DFT results

At the r2SCAN molecular dynamics level, the recoil ejection of Al from the surface of initially adsorbate-free Al(100) slab with F added at an areal density of 0.8 nm⁻² (kick along the outward normal to the Al atom, which has 8 Al-Al and 1 Al-F bonds to the surface and lies 1.16 Å below the highest atom, 1.27 nm² cell at 0 K, one trajectory after a recoil of 4.996 eV) shows an atomic-sphere magnetic moment of the Al at t = 81.45 fs of 0.00 μ_B, an atomic-sphere magnetic moment of the Al at t = 102.83 fs of 0.00 μ_B and an atomic-sphere magnetic moment of the Al at t = 125.72 fs of 0.10 μ_B.
According to LDA on r2SCAN+rVV10 geometries, a shorted capacitor of polar (Pca21) Hf0.5Zr0.5O2 (001) between RuAl(110) electrodes (8 cation planes thick, ordered alloy, CsCl-type RuAl strained to fit the film, abrupt single-domain model, polarization counted from cubic fluorite, with 1/2 O added and 1/2 H added for each outermost cation at its top interface, polarized away from the top interface) (remark: not checked against measurements; includes any change in the interface's reconstruction) has a ΔEOH relative to the stoichiometric interface, O2 and H2 references at 0 K, uncorrected of -4.59 eV per OH added.
According to rev-vdW-DF2, a single iron adatom on 4H-SiC(0001) bearing one H on each top Si atom (remark: the same calculation in r2SCAN+rVV10 missed its lab check on barriers) has a lowest-barrier direction's hop activation energy of 0.739 eV.
According to DFT-PBEsol, a cluster of 3 Mn atoms on the bare MgO(100) surface (unreacted with the surface) (remark: the same calculation in r2SCAN+rVV10 missed its lab check) has a flat-lying to heaped or upright conversion energy of -0.44 eV.